According to r2SCAN+rVV10, the (100) facet of cobalt tantalum telluride CoTaTe3 (P21/m) has a specific surface energy of 0.2 J m-2.